DFT results

Formula  Symmetry  System  Functional  Remark  a_iso(¹⁴N) [MHz]  Nitrogen-14 anisotropic hyperfine parameter (A∥ − a)/2 [MHz]
beta-silicon nitride  P6_3/m, #176  C_Si, charge -1, spin 1/2, about C1 symmetry, nucleus: N with 2 Si at 1.62 to 1.63 Å, 2.43 Å from the atom with the most spin  r2SCAN on HSE06 geometries  this charge is never the stable one; in a test radical the isotropic part was over 25% off the all-electron value  22.1  1.76